According to HSE, LiTaO₂ in #194 has a calculated minimum direct energy gap of 2.72 eV and a theoretical density of 9.66 g/cm³.